Calculated properties

Q: What does scalar-relativistic PBE0 give for the P + Ga system (two neutral atoms in free space) (most stable electronic state found, E = 0 for the dissociated atoms) (remark: not checked against measurements)?
A: The V(r = 1.8 Å) is -0.138 eV and the V(r = 2 Å) is -1.661 eV.

Q: What does r²SCAN give for a freestanding 0.46-nm-thick (111)-oriented thin film of W (tungsten) (No. 229) (5-layer slab at 300 K, current in the [1-21] direction) (remark: not checked against measurements; very sensitive to the Fermi level)?
A: The ballistic electrical conductance per unit transverse length is 2.13 G₀/nm, the area-normalized ballistic conductance is 0.361 ×10¹⁵ S/m², the ballistic conductance per area normalized to the bulk value is 0.437 and the σ/σ_bulk in the constant relaxation time approximation with τ = τ_bulk is 0.182.

Q: What does optB88-vdW//r2SCAN+rVV10 give for the reaction [C5H14NSi]* + Mo(MeCp)(CO)2(NO) → MeCp* + [C5H14NSi]Mo(CO)2(NO)* (Mo(MeCp)(CO)2(NO) = dicarbonyl(methylcyclopentadienyl)(nitrosyl)molybdenum) at a full inhibitor layer of (dimethylamino)trimethylsilane (bound by SiMe3(NMe2) → SiC5H14N* + ½ H2; 2.0 per nm²) on pristine Mo(110) (surface cell area 1.54 nm²) (remark: not checked against measurements; from a constrained structure, not a true saddle)?
A: The apparent activation energy relative to the separated reactants is 1.59 eV and the activation energy from the adsorbed state is 2.25 eV.

Task: estimate the r²SCAN result for a Ga atom (neighbours O at 1.81, 1.84, 1.85 and 1.86 Å; nearest metal Ga at 2.82 Å; 2.36 Å from the defect) at an O vacancy holding two H (charge +1; as two H on metals; the missing O was bonded to 2 Ga and 2 Zn; nearest metals Ga at 2.0 Å, Zn at 2.0 Å, Zn at 2.3 Å, Ga at 2.4 Å and Ga at 3.3 Å) in amorphous Ga-Zn mixed oxide with a molar Ga-to-Zn ratio of 5:1 (remark: a learned potential made the glass; this method's Ga and In couplings were 30 to 70% too small in two measured radicals; the isotropic part lacks core polarization; this form is never the stable one in HSE06).
Answer: ⁶⁹Ga isotropic hyperfine coupling constant -20.5 MHz, ⁶⁹Ga principal hyperfine coupling (smallest in magnitude) -17.7 MHz, intermediate-magnitude principal value of the ⁶⁹Ga hyperfine tensor -21.5 MHz and ⁶⁹Ga hyperfine tensor eigenvalue of greatest magnitude -22.4 MHz

Task: estimate the rev-vdW-DF2//r2SCAN+rVV10 result for the etch step (*Si)3SiH + HF(g) + H2O(g) → (*Si)3SiF + H2(g) + H2O(g) (HF replacing H, with H2O as the proton's relay) on Si(111), with one H on each top Si atom (1.15 nm² cell) (remark: not checked against measurements).
Answer: combined adsorption energy of the two reactant molecules before reaction (negative = exothermic) -0.62 eV, reaction energy from the separated reactants to the separated products -0.98 eV, final-state energy before desorption, relative to the separated reactants -1.24 eV and energy required to desorb both product molecules into the gas phase 0.26 eV

Task: estimate the r²SCAN result for Mg on Si's site next to O on N's site in beta-Si3N4 (P63/m) (in its lowest form at each charge) (remark: not checked against measurements).
Answer: V_rel (q = -1, E_F = VBM) 7.5 Å3, V_rel (q = -1, E_F = CBM) 5.2 Å3, dE_f/dε_∥ ((001) biaxial strain, tension positive, charge state -1, E_F = E_VBM) -137 meV/%, strain derivative of the defect formation energy for uniaxial stress along [100] (tensile strain positive), charge state -1, E_F at the VBM, minimum over defect orientations -84 meV/% and max. dE_f/dε over orientations (uniaxial stress ∥ [100], tensile ε > 0, q = -1, E_F = E_VBM) 0 meV/%

Task: estimate the RPBE//rev-vdW-DF2 result for the (110) facet of CsCl-type RuSi, Ru/Si-terminated, with adsorbed C₆H₆ (supercell area of 0.97 nm²) (remark: not checked against measurements).
Answer: average E_ads at 1.0 adsorbates/nm², negative for exothermic adsorption 0.68 eV and average E_ads at 2.1 adsorbates/nm², negative for exothermic adsorption 0.97 eV

Task: estimate the r2SCAN+rVV10 result for a shorted capacitor of wurtzite AlN (0001) between B-ended TiB2(0001) electrodes (8 cation planes thick, AlB2-type TiB2 strained to fit the film, abrupt single-domain model) (remark: not checked against measurements).
Answer: out-of-plane polarization change ΔP_z from the layered hexagonal phase to the film-center structure at zero field 138.3 μC/cm², dielectric displacement at the film centre 141.2 μC/cm², perpendicular strain ε_⊥ at the centre of the film, measured from bulk with the same in-plane lattice 0.3 % and mean bulk cation–anion polar displacement along the out-of-plane direction 0.59 Å

Task: estimate the PBE0-D3(BJ) result for gaseous BMe2(NSi2H6) (NSi2H6: disilylamido).
Answer: dipole moment 0.43 D, HOMO level -8.01 eV, theoretical HOMO–LUMO gap 7.73 eV, zero-point vibrational energy 354.9 kJ/mol, S° at T = 298 K 407 J/(mol K) and harmonic wavenumber of the strongest infrared band 1342 1/cm

Task: estimate the a collision-limit estimate on ωB97M-V//PBE0-D3(BJ) result for the gas-phase reaction [PbF2]2 → 2 PbF2 (remark: not checked against measurements).
Answer: log10 of the upper-bound first-order rate constant (s⁻¹) in the high-pressure limit at 200 °C -1.4, log10 of the upper-bound first-order rate constant (s⁻¹) in the high-pressure limit at 300 °C 2.0 and log10 of the upper-bound first-order rate constant (s⁻¹) in the high-pressure limit at 400 °C 4.4

Q: What does r²SCAN give for a Zn atom (bonded to 4 O; 3.41 Å from the defect) at interstitial H (charge +1; as a hydroxyl; nearest metals Ga at 2.3 Å, Zn at 2.4 Å, Zn at 2.6 Å, In at 2.8 Å and In at 2.8 Å) in a-InGaZnO₄ (remark: not checked against measurements; a learned potential made the glass; includes a lasting rearrangement of the glass; without the cell's charged background, about 0.2 eV higher per unit of positive charge; with the core hole its sign may differ)?
A: The initial-state ΔBE(Zn 1s) vs. the Zn mean in the defect-free film is -0.04 eV and the initial-state chemical shift of the Zn 1s XPS binding energy from the same atom's defect-free value is 0.11 eV.

Task: estimate the harmonic transition-state theory on optB88-vdW//rev-vdW-DF2 result for Al(CH₃)₂Cl(a) → Al(CH₃)₂(a) + Cl(a) on the Al-terminated (100) face of RuAl (remark: the same calculation in rev-vdW-DF2 missed its lab check on barriers).
Answer: log10(k_f/s⁻¹) at 200 °C 7.7, log10(k_f/s⁻¹) at 300 °C 8.7, log10(k_f/s⁻¹) at 400 °C 9.3, log10 of the backward rate constant in site⁻¹ s⁻¹ at 300 °C and unit coverages 11.9 and log10 of the reactive uptake coefficient per gas-surface collision at T = 300 °C 0.0

Task: estimate the r2SCAN-D4//ωB97X-D3(BJ) result for the dissociative attachment process e + PbBr₃ → Br + PbBr₂⁻ in the gas phase (remark: not checked against measurements).
Answer: thermochemical threshold E_th(0 K) -0.82 eV

Q: What does PBEsol give for ordered Sc-for-Ga substitution (1 per 8 Ga sites) in GaAs (gallium(III) arsenide) (No. 216) (cell formula Ga₇ScAs₈, SG F-43m, charge 0, tensile axis [111], other σ_ij = 0) (remark: not checked against measurements; earlier instabilities weren't tested)?
A: The ideal tensile strength (first maximum of the true stress) is 10.4 GPa, the engineering tensile strain at peak stress is 15 % and the change in ideal tensile strength relative to the pure host is -18.7 %.

Q: What does ωB97M(2)//PBE0-D3(BJ) give for the gas-phase reaction Sb(SiMe3)Cl2 → SbCl2 + SiMe3?
A: The BDE at 298 K is 253.0 kJ/mol.

Task: estimate the a collision-limit estimate on PBE0-D3(BJ) result for the gas-phase reaction BiCl2(OH) → BiCl2 + OH (remark: not checked against measurements).
Answer: log10 of the upper-bound first-order rate constant (s⁻¹) in the high-pressure limit at 200 °C -15.0, log10 of the upper-bound first-order rate constant (s⁻¹) in the high-pressure limit at 300 °C -9.4 and log10 of the upper-bound first-order rate constant (s⁻¹) in the high-pressure limit at 400 °C -5.4

Task: estimate the rev-vdW-DF2//r2SCAN+rVV10 result for tetrakis(dimethylamido)zirconium adsorbed on a full inhibitor layer of acetic acid (bound by AcOH + OH* → C2H3O2* + H2O; 4.5 per nm²), less one molecule per cell, on hydroxylated m-ZrO₂(-111) surface (4.5 bridging OH/nm²) (surface cell area 1.33 nm²) (remark: not checked against measurements).
Answer: molecular adsorption energy (negative if bound) -0.83 eV

Task: estimate the transition-state theory on optB88-vdW//r2SCAN+rVV10 result for HfCl4 adsorbed on a full inhibitor layer of acetic acid (bound by AcOH → C2H3O2* + H*; 3.2 per nm²) on clean C54-TiSi₂(001) (1.57 nm² surface unit cell, gas-phase pressure of 10 Pa) (remark: not checked against measurements; the slab has a lower form; with estimated vibrations).
Answer: log10 θ_mol,eq (fractional, non-reactive) at 250 °C 0.0

Q: What does r2SCAN with HSE06 band edges give for As on Ge's site in α-quartz GeO2 (P3121) (remark: the host's gap may be too narrow; this method missed its lab check)?
A: The transition level ε(+/-) measured from the VBM is 4.17 eV and the transition level ε(+/-) measured down from the CBM is 1.31 eV.

Task: estimate the ωB97M-V/SMD//B3LYP-D4 result for the aqueous cleavage of the Si-Si bond of Si(SiH3)(NH2)(OH)-SiH3 (a cluster model of silicon with nitrogen) by OH⁻ (3 additional explicit water molecules, 1 M etchant, associative mechanism) (remark: this method missed its lab check; the change with temperature is unreliable).
Answer: Gibbs free energy of activation ΔG‡ at 80 °C for the greatest climb from the reactants or any previously reached minimum 51.4 kJ/mol and common logarithm of the transition-state theory (TST) rate per bond per second in 1 molar etchant at 80 °C 5.3

Q: What does LAK ΔSCF on r2SCAN geometries give for an O atom (bonded to 1 Ti at 1.93 Å and 2 Hf at 2.13 to 2.25 Å; 3.1 Å from the defect's centre; 2.1 Å into the monoclinic HfO2(010) from the electrode's outer plane) at O on N's site (in the electrode's outer plane) in a stack of monoclinic HfO2(010) between TiN(001) electrodes with 3.7 more O per nm² (remark: atoms' shifts narrowly missed their lab check; one small model of the interface)?
A: The E_B(O 1s, with defect) − E_B(O 1s, same atom without defect) is 0.05 eV.

Task: estimate the rev-vdW-DF2//r2SCAN+rVV10 result for the reaction O-Hf(NEt2)3* → O-Hf(NEt2)(NEtCHMe)* + HNEt2 (hydrogen transfer between ligands; following O-H* + Hf(NEt2)4 → O-Hf(NEt2)3* + HNEt2; the grafted Hf is bonded to one O and one OH of the surface) on α-cristobalite SiO2(101) with 4.9 single silanols per nm² (1.63 nm² cell) (remark: not checked against measurements).
Answer: reaction energy to separated products at the most favorable site found 2.22 eV

Task: estimate the ωB97M-V//ωB97X-D3(BJ) result for the unimolecular gas-phase decomposition of CoCl₂(AsH₃) to CoCl₂ + AsH₃ (remark: not checked against measurements).
Answer: D_0 0.49 eV

Task: estimate the B2GP-PLYP-D3(BJ)//ωB97X-D3(BJ) result for gaseous ReS2 (name: rhenium disulfide) (remark: the doublet is spin-contaminated, so the true gap may differ much).
Answer: doublet–quartet electronic energy gap (E_D − E_Q) 0.28 eV

Task: estimate the ωB97M-V//ωB97X-D3(BJ) result for gaseous SiF3Br (name: bromotrifluorosilane).
Answer: Br 4p character of the vertically ionized orbital 93 % and rms radius of the orbital vacated by ionization without geometry relaxation 1.3 Å

Q: What does ωB97M-V//r2SCAN+rVV10 give for SnCl₄ on bare alpha-Al₂O₃(0001) (coverage 0.73 per nm², reacted: split into SnCl3 (on Al and O) and Cl (on Al), 1 Sn-Cl bond opened) (remark: not checked against measurements; other products may be lower)?
A: The reactive adsorption energy relative to the gas-phase molecule (negative = exothermic) is -4.00 eV.

Q: What does scalar-relativistic Hartree-Fock give for the F + K system (two neutral atoms in free space) (most stable electronic state found, E = 0 for the dissociated atoms) (remark: not checked against measurements)?
A: The V(r = 0.9 Å) is 53.25 eV, the V(r = 1 Å) is 34.60 eV, the V(r = 1.1 Å) is 23.42 eV, the V(r = 1.2 Å) is 16.00 eV, the V(r = 1.3 Å) is 10.53 eV and the V(r = 1.4 Å) is 6.290 eV.

Task: estimate the HISS + transition-state theory with a kT/h prefactor result for a Si dangling bond (backed by three Si, a centre of the Pb family) near the interface of Si4O5N2 on Si(001) (0.9 Å into the Si from interface 1, total charge +1, reaction: Si-H → bare Si + H in a nearby bond) (remark: one path at one site in one model; the products have a lower arrangement; the same calculation in HSE06 missed its lab check).
Answer: log10(k_rev/s⁻¹) with zero-point energy correction at 125 °C 6.8 and log10(k_rev/s⁻¹) with zero-point energy correction at 400 °C 9.5

Q: What does r2SCAN+rVV10 give for a C atom (bonded to 2 H and 2 C; one of 2 alike) of intact adsorbed BuNH2 on Ru(0001), with a full layer of H in fcc hollows (coverage 0.99 per nm²)?
A: The smallest bonded C–H distance is 1.09 Å, the largest bond length d(C–H) is 1.10 Å, the d_C-C is 1.52 Å and the height relative to the topmost heavy atom of the surface before adsorption is 3.6 Å.

Q: What does RPBE//r2SCAN+rVV10 give for the reaction 1/2 O2(g) → O(surface) on initially bare Rh(100), after adsorbing 13.9 O per nm² (1.15 nm² cell) (remark: r2SCAN+rVV10 missed its lab check; a rebuilt layer, which a real surface needn't reach)?
A: The mean reaction energy between zero coverage and this coverage is -1.18 eV and the mean energy change of the reaction on going from 10.5 nm⁻² to this coverage is -0.72 eV.

Q: What does PBEsol give for the step edge parallel to [1-10] between (110) terraces of NiAl (nickel monoaluminide) (No. 221) (single-height unreconstructed steps separated by 5.7 Å terraces on (2 2 -1), edge termination ranked second in stability by PBEsol at the centre of the chemical potential window, lowest coordination number 7 on Ni, 0.5 Al atoms missing per period with respect to bulk and terraces) (remark: the same calculation in r2SCAN+rVV10 missed its lab check)?
A: The ledge energy per edge period with μ at the mean of its pure-element bounds is 937 meV, the E_step per unit length (μ midway between the pure-element limits) is 231.4 meV/Å, the step formation energy per period in the Ni-rich limit (μ_Ni of pure Ni) is 597 meV and the step formation energy per period in the Al-rich limit (μ_Al of pure Al) is 1276 meV.

Q: What does TASK give for an O vacancy with 2 of its neighboring O swapped for 2 N, near the a-Al₂O₃/a-InGaZnO₄ interface (1.5 angstroms inside the InGaZnO₄ (amorphous) from interface 1) (remark: one site in one model; shallow levels aren't counted)?
A: The q(E_F = E_VBM), a-InGaZnO₄ is 3 e and the thermodynamically stable charge state for E_F at the a-InGaZnO₄ CBM is 0.00 e.